TaVO2(PO4)2 in P4/n, (001) surface by r²SCAN -> ionisation energy 8.79 eV
RhTeCl in No. 164, (0001) facet by r2SCAN+rVV10 -> ionisation energy 6.31 eV
sellaite (magnesium fluoride), (110) facet by r²SCAN -> ionisation energy 9.29 eV
MgWN2 in P63/mmc, (0001) surface by r²SCAN -> ionisation energy 3.68 eV
indium(I) chloride in No. 129, (001) facet by r2SCAN+rVV10 -> ionisation energy 5.57 eV
LaBSe₃ in No. 14, (100) facet by r2SCAN+rVV10 -> ionisation energy 6.34 eV
lead zinc tin oxide (PbZn₂SnO₆) in No. 148, (0001) facet by r2SCAN+rVV10 -> ionisation energy 7.08 eV
PtIrBrCl7 in C222, (001) surface by r2SCAN+rVV10 -> ionisation energy 7.29 eV
Ce₂N₂Te in No. 139, (001) facet by r²SCAN -> ionisation energy 5.89 eV
iron titanium telluride (FeTiTe) in No. 216, (110) facet, spin polarisation off by r2SCAN+rVV10 -> ionisation energy 3.90 eV
beryllium carbide in No. 225, (111) facet by r2SCAN+rVV10 -> ionisation energy 3.54 eV
3R-silver indium oxide, (011̄2) facet by r2SCAN+rVV10 -> ionisation energy 5.53 eV
TlPb₂O₂Cl₃ in No. 12, (001) facet by optB86b-vdW -> ionisation energy 7.26 eV
Rb2Zn3O4 in Iba2, (110) surface by r2SCAN+rVV10 -> ionisation energy 2.67 eV
SrSI in No. 14, (100) facet by rev-vdW-DF2 -> ionisation energy 6.24 eV
lithium protactinium nitride (LiPaN₂) in No. 225, (311) facet by r2SCAN+rVV10 -> ionisation energy 2.77 eV